First-principles data

r²SCAN run on ScTa2O6 (P321) finished: γ (most stable face and termination) = 0.93 J/m2
r²SCAN run on Sc2Pd3Ga (P-3m1) finished: γ (most stable face and termination) = 1.23 J/m2, work function of the most stable termination of the lowest-energy surface = 3.91 eV